Calculated properties

Formula	Space group	System	Method	Remark	Result
a-InGaO (In:Ga = 2:1)	-	In atom (neighbours O at 2.07, 2.11, 2.23, 2.26 and 2.30 Å; nearest metal Ga at 3.14 Å; 4.44 Å from the defect) at an O vacancy (charge +1; the missing O was bonded to 1 In and 2 Ga; nearest metals Ga at 2.0 Å, In at 2.1 Å, Ga at 2.6 Å, Ga at 2.9 Å and In at 3.6 Å)	HSE06 on r2SCAN geometries	a learned potential made the glass; the structure isn't a minimum in HSE06; it may ionize in a larger cell; this form is never the stable one in HSE06	s-orbital spin population in the atom's PAW sphere 0.016 electrons; on-site p spin magnetisation within the PAW radius 0.005 electrons; local d spin magnetization in the PAW sphere 0.000 electrons
(11-20)-oriented 180° domain wall in BN with the wurtzite structure	-	armchair IDB, +2% biaxial strain in the c-plane	HSE06 on r2SCAN+rVV10 geometries	not checked against measurements	domain wall energy per unit area 857.2 mJ/m²; Ea for one-step motion of the whole domain wall, per unit area 982.8 mJ/m²
silicon dangling bond back-bonded to three oxygen atoms near the interface of SiO2 with Si0.5Ge0.5(001) coherently strained to Si	-	3.6 Å into the amorphous SiO2 from interface 2, total charge 0, reaction: Si• + H2O → Si-OH + H	HSE06 hybrid DFT	one path at one site in one model; an end point may not be fully relaxed; the path dips below its start; the path dips below its end; not checked against measurements	reaction energy -0.27 eV
Ru(C2H5)Cp(CO)2 adsorbed on Ru(0001) precovered with 7.5 O per nm²	-	in-plane cell area 1.59 nm²	r2SCAN+rVV10//rev-vdW-DF2	the same calculation in rev-vdW-DF2 missed its lab check on clean surfaces; an adsorbed state may be short-lived	surface binding energy of the adsorbate, Eb (negative if bound) -2.23 eV; ΔE_ads relative to the clean surface (positive = weaker adsorption) 1.08 eV
clean Au(111) single-crystal surface	-	ordered monolayer of the carboxylic acid C19H38O2 (R-COOH → RCOO* + ½ H2, R = octadecyl), 3.92 × 10¹⁴ molecules/cm², 2 per cell	rev-vdW-DF2	without the herringbone reconstruction	number of gauche defects in the tails 0 per cell; average number of bonds to the surface 2 per molecule; mean molecule–substrate oxygen–gold bond distance 2.25 Å
gas-phase reaction TeH(tBu) → Te + isobutane	-	-	ωB97M-V//PBE0-D3(BJ)	not checked against measurements; spin-orbit coupling is treated only roughly	heat of reaction at 298 K (ΔH, negative if exothermic) 66.5 kJ/mol; G(products) − G(reactants) at 298 K and 1 bar 32 kJ/mol; G(products) − G(reactants) at 500 K and 1 bar 9 kJ/mol; G(products) − G(reactants) at 700 K and 1 bar -12 kJ/mol
gas-phase dissociative ionization e⁻ + CuCl(thf) → CuCl⁺ + THF + 2 e⁻	-	thf: tetrahydrofuran	B2GP-PLYP-D3(BJ)//ωB97X-D3(BJ)	not checked against measurements	thermochemical reaction threshold ΔE(0 K) 11.67 eV
aqueous cleavage of the Si-N bond of Si(OH)3-NHSiH3 (a cluster model of silicon nitride) by acetic acid	-	3 extra explicit H2O, [etchant] = 1 M, associative pathway	B3LYP-D4/C-PCM	this method missed its lab check; ωB97M-V's Si-N barriers are far below those from measured etch rates	Gibbs free energy at 25 °C of the upper point relative to the lower point (points taken from the ωB97M-V barrier) 40.1 kJ/mol
amorphous SiBCN containing 8 atomic percent hydrogen (modeled as Si28B24N54C8H10)	-	reaction Si-C + H2 → Si-H + H-C of one molecule with one Si-C bond, single site selected for low ETS, d(Si–C) = 1.82 Å, attacked Si bonded to 3 N + 1 C, leaving C to 1 B + 2 Si at θ = 106°, 133° from this bond	r2SCAN+rVV10	this method missed its lab check on reaction energies; the glass is a bond-switching model; other bonds change too; this glass's gap and easiest reactions may be those of defects; the attacked bond doesn't fully break; counted from a lower form of the glass	Gibbs free energy of reaction at 25 °C with each gas at 1 bar 0.84 eV; Gibbs free energy of reaction at 400 °C with each gas at 1 bar 1.34 eV; Gibbs free energy of reaction at 900 °C with each gas at 1 bar 2.02 eV
gaseous SiCl(NMe2)⁺	-	doublet, cation of: chloro(dimethylamido)silicon	ωB97X-D3(BJ)	-	Hirshfeld atomic charge of Si 0.66 e; Hirshfeld atomic charge of Cl 0.09 e; Hirshfeld group charge q(NMe₂) 0.26 e; Hirshfeld Nα − Nβ for the Si atom 0.75; Hirshfeld Nα − Nβ for the Cl atom 0.15; Hirshfeld α − β electron population of the N(CH₃)₂ fragment 0.10
perovskite (CaTiO3)_8 cell with 1 O missing and Mg occupying 1 of the Ti positions	-	lowest-energy configuration found, zero stress, space group P1, pseudocubic axes with a ≤ b ≤ c	DFT-LDA	not checked against measurements; includes local shifts around the defects	polar displacement parallel to a averaged over titanium sites 0.008 Å; average polar displacement of Ti along b 0.000 Å; mean polar displacement Δ_Ti along c 0.036 Å
α-quartz SiO2	P3221	C on Si's site next to C on Si's site, charge +1, spin 1/2, about C1 symmetry, nucleus: O with 2 Si at 1.60 to 1.61 Å, 2.6 Å from the atom with the most spin	DD-PBE0 on HSE06 geometries	-	isotropic ¹⁷O HFCC -8.19 MHz; oxygen-17 anisotropic hyperfine constant b, defined by A∥ = a + 2b -2.45 MHz; nuclear quadrupole coupling constant of ¹⁷O -5.48 MHz; atomic spin population (Voronoi partitioning) 0.011 electrons
reaction Ru(EtCp)* → Ru(cyclo[C(CHCH3)CHCHCHCH])* + H* on Ru/Si-terminated CsCl-type RuSi(110)	-	-	rev-vdW-DF2	this method puts whole depositions too far uphill	energy of reaction with all species adsorbed separately 0.49 eV
low-density non-crystalline InGaZnO4 (mass density 4.75 g/cm³)	-	O atom (neighbours Ga at 1.82 Å (which has 4 O), Zn at 1.86 Å (3 O), Zn at 1.88 Å (3 O); 3.32 Å from the defect) at an O vacancy (charge 0; the missing O was bonded to 1 In, 1 Ga and 1 Zn; nearest metals In at 1.7 Å, Ga at 1.7 Å, Zn at 2.4 Å, Ga at 3.0 Å and Zn at 3.7 Å)	r2SCAN meta-GGA	such values missed their lab check; a learned potential made the glass	C_Q(¹⁷O) 5.12 MHz; quadrupolar asymmetry parameter ηQ 0.15
free-standing HfO2 slab (parent phase: monoclinic P21/c, orientation: (010), cation layers: 6)	-	adsorbate-free (1 × 2) surface unit cell	r2SCAN on r2SCAN+rVV10 geometries	not checked against measurements	surface energy (mean of both faces) 1.6 J/m2; energy with respect to the bulk monoclinic (P21/c) phase 428.5 meV per cation; absolute value of the vacuum-level discontinuity across the film 0.00 eV
a vacancy of W in amorphous W64B20N16	-	mean over sites	PBEsol on r2SCAN geometries	not checked against measurements; a learned potential made the glass; sites were chosen for an easy hop of the host's atom	vacancy migration energy by exchange with an adjacent W atom 0.74 eV
surface reaction SiI3N(CH3)2(ads) → SiI2N(CH3)2(ads) + I(ads) on C49-TiSi2(021) with Si termination (lattice parameters a < c < b)	-	-	harmonic transition-state theory on RPBE//rev-vdW-DF2	the reactant is unbound in this method, so this means little	log10 of the forward rate coefficient in s⁻¹ at 200 °C 12.0; log10 of the forward rate coefficient in s⁻¹ at 300 °C 12.2; log10 of the forward rate coefficient in s⁻¹ at 400 °C 12.4
amorphous As2Se3 network	-	reaction As-Se + H2O → As-OH + H-Se of one molecule with one As-Se bond, mean from a sample of 3 typical bonds	r2SCAN on r2SCAN+rVV10 geometries	the same calculation in r2SCAN+rVV10 missed its lab check on reaction energies; a learned potential made the glass; at some sites the attacked bond doesn't fully break	energy of reaction from the separated gas molecule and glass, negative when energetically favored 0.91 eV
uncovered (111) face of copper	-	Al atom (bonded to F and 2 C, and to 2 Cu of the surface) of intact adsorbed AlMe2F, coverage 1.14 × 10¹⁴ cm⁻²	PBEsol ΔSCF on r2SCAN+rVV10 geometries	its lab check passed, but had no case like this; its calibration, in a metal, may not carry over	Al 2p3/2 BE (vs. EF, one-point calibration to experiment) 72.50 eV
In2O3 (Ia-3) at a substitutional Lu doping level of 1.9×10²¹/cm³ (6.25% of In positions)	-	uncharged dopants in a regular array, each next to 6 oxygen atoms, r2SCAN lattice as before doping, point symmetry 2 at the dopant, SOC ignored	HSE06 on r2SCAN geometries	not checked against measurements; another form is close in energy, and other methods may prefer it	ΔEV on doping (host-core aligned) -0.021 eV; retained spectral weight at the valence band maximum (VBM) 94 %; Lu character of the VBM 0.2 %; doping-induced conduction band edge shift (aligned at the host cores) 0.173 eV; unfolded weight at the conduction band edge Ec 97 %; percentage contribution of lutetium to the conduction band minimum (CBM) 2.0 %
amorphous InGaZnO_x (In/Ga/Zn molar ratio 2/2/1)	-	Ga atom (bonded to 4 O at 1.79 to 1.94 Å), pristine structure from quench run 1	LAK on r2SCAN geometries	such values missed their lab check; a learned potential made the glass	C_Q(⁷¹Ga) 21.8 MHz
manganese–bismuth neutral-atom pair in isolation	-	different orbitals for different spins, lowest state found	scalar-relativistic r2SCAN	-	difference between the numbers of majority- and minority-spin electrons at 1.4 Å 6; difference between the numbers of majority- and minority-spin electrons at 1.5 Å 6; difference between the numbers of majority- and minority-spin electrons at 1.6 Å 6
decomposition of surface-bound CH2OH to surface-bound HCHO and hydrogen adatom on Pt(111)	-	-	harmonic transition-state theory on rev-vdW-DF2	this method missed its lab check on barriers	log10 of the forward rate coefficient in s⁻¹ at 200 °C 5.5; log10 of the forward rate coefficient in s⁻¹ at 300 °C 6.6; log10 of the forward rate coefficient in s⁻¹ at 400 °C 7.4; base-10 logarithm of the per-site reverse rate constant in s⁻¹ at 300 °C and unit coverages 9.6
Si(001) 2×1 surface without co-adsorbates	-	reaction SiH2* → SiH* + H* (decomposition of an adsorbed fragment; the group's H moves to a surface Si atom that is bonded to its site) bridging neighbouring atoms of two dimers in one row (Si and Si), A = 2.36 nm² per surface cell	r2SCAN+rVV10	the reference surface relaxed to a lower form	formed H-Si bond length in the final state (FS) 1.49 Å